Q: What does r2SCAN+rVV10 give for tetragonal Cu2CdSiTe4(001) covered by cubic BaZrO3(100)?
A: The work of separation per unit area is 0.823 J m-2, the minimum interfacial distance is 1.91 Å and the interfacial dipole is -0.452 eV.